DFT results

crystal, symmetry, case, method, strain perpendicular to the (10-10) plane [%]
rhombohedral Ca2AuO2I, No. 166, (10-10)-plane biaxial strain: +1.5%, r2SCAN meta-GGA, -1.155
BaZrN2, R-3m, -0.8% biaxial strain in the (10-10) plane, r2SCAN meta-GGA, 0.443
rhombohedral B5PAs3Sb, No. 160, (10-10)-plane biaxial strain: +3%, HSE06 hybrid DFT, -0.825
rhombohedral ordered Mg0.5Zn0.5S0.5Se0.5, No. 160, (10-10)-plane biaxial strain: -1%, DFT (PBEsol), 0.954
rhombohedral Cs2Rb2KCuSb2, No. 166, (10-10)-plane biaxial strain: +1%, HSE06 hybrid DFT, -0.809
rhombohedral ordered SnS0.2Te0.8, No. 166, (10-10)-plane biaxial strain: -1%, r2SCAN meta-GGA, 0.863
rhombohedral In3Ga4Sb3As4, No. 160, (10-10)-plane biaxial strain: -3%, r2SCAN meta-GGA, 2.225
rhombohedral Ta2Mo5, No. 166, (10-10)-plane biaxial strain: -2%, r2SCAN meta-GGA, 2.097
rhombohedral ordered Mg0.4Cd0.6Se0.6Te0.4, No. 160, (10-10)-plane biaxial strain: -4.5%, r2SCAN meta-GGA, 4.819
rhombohedral LuNi4Ga2Al, No. 166, (10-10)-plane biaxial strain: -0.5%, r2SCAN meta-GGA, 0.446
Ti2InN MAX phase, -, (10-10)-plane biaxial strain: +1.6%, r2SCAN meta-GGA, -0.937
rhombohedral ordered Hg0.25Cd0.75Se0.5Te0.5, No. 160, (10-10)-plane biaxial strain: -1%, HSE06 hybrid DFT, 0.990
rhombohedral KNdO2, No. 166, (10-10)-plane biaxial strain: +1%, DFT (PBEsol), -0.442